Computed values

a-InGaZnO (In:Ga:Zn = 4:1:1) with one O atom replaced by Cl, parent site O, CN = 4: Zn (2.02 Å), In (2.16, 2.16, 2.39 Å) by DD-PBE0 (remark: a learned potential made the glass; not checked against measurements; one site in one model) → Fermi level, counted upwards from the conduction band minimum, at which the ion takes two electrons and parts into a neutral O vacancy and a distant ion (charge +1) 0.38 eV
a-InGaZnO (In:Ga:Zn = 1:3:2) with one O atom replaced by F, O site originally coordinated by Ga (1.87 Å) and two In (2.07 and 2.07 Å) by HSE (remark: a learned potential made the glass; not checked against measurements; one site in one model) → Fermi level, counted upwards from the conduction band minimum, at which the ion takes two electrons and parts into a neutral O vacancy and a distant ion (charge +1) 0.10 eV
substitutional F at the O site in amorphous InGaZnO₄, at an O position whose bonds measured 1.84 and 1.88 Å to Ga and 2.03 Å to Zn before the defect was introduced by HISS (remark: a learned potential made the glass; not checked against measurements; one site in one model; includes a lasting rearrangement of the glass) → Fermi level, counted upwards from the conduction band minimum, at which the ion takes two electrons and parts into a neutral O vacancy and a distant ion (charge +1) 0.07 eV
F on O's site in amorphous In2O3, at an O site originally bonded to In at 2.12 Å, In at 2.15 Å, In at 2.17 Å, In at 2.47 Å by HSE (remark: a learned potential made the glass; not checked against measurements; one site in one model; includes a lasting rearrangement of the glass) → Fermi level, counted upwards from the conduction band minimum, at which the ion takes two electrons and parts into a neutral O vacancy and a distant ion (charge +1) 0.82 eV